The reaction [C2H3O2]* + MoF6 → F* + [C2H3O2]MoF5 at a full inhibitor layer of acetic acid (bound by AcOH + OH* → C2H3O2* + H2O; 3.4 per nm²) on amorphous SiO2 with 4.1 OH/nm² (10 Pa gas pressure, 1.45 nm² cell) was studied in transition-state theory on r2SCAN+rVV10 (remark: not checked against measurements; an unconfirmed saddle; one patch of a glass that a learned potential made; the slab has a lower form; with estimated vibrations), where its activation energy for reaction out of the adsorbed state from the Arrhenius equation at 400 °C equals 1.31 eV, its log10(ν / s⁻¹) of the reaction out of the adsorbed state at 400 °C equals 13.2, its log10 of the forward rate constant from the adsorbed state (s⁻¹) at 400 °C equals 3.4, its base-10 logarithm of the reverse rate coefficient in s⁻¹ at 400 °C equals 1.9 and its lg of the reactive collision probability at the surface at 400 °C equals -11.7.
Within transition-state theory on rev-vdW-DF2//r2SCAN+rVV10, the reaction O-H* + Ru(EtCp)2 → O-Ru(EtCp)* + EtCpH (Ru(EtCp)2 = bis(ethylcyclopentadienyl)ruthenium) at a full inhibitor layer of bis(dimethylamino)dimethylsilane (bound by SiMe2(NMe2)2 + H* → SiC4H12N* + C2H7N; 2.0 per nm²), less one molecule per cell, on β-Si3N4(0001) with 6.0 OH and 6.0 NH per nm² (1.50 nm² cell, gas at 10 Pa) (remark: not checked against measurements; from a constrained structure, not a true saddle; the slab has a lower form; with estimated vibrations) is found to have an activation energy for reaction out of the adsorbed state from the Arrhenius equation at 250 °C of 1.28 eV, a log10 of the forward rate constant from the adsorbed state (s⁻¹) at 250 °C of 0.8 and a lg of the reactive collision probability at the surface at 250 °C of -15.6.